Simulation summary

W₂Rb₃CsS₈ in P3̄m1; r2SCAN+rVV10 shifted to the HSE06 gap; refractive index at 589 nm (across c): 2.25; refractive index at 589 nm (along c): 2.22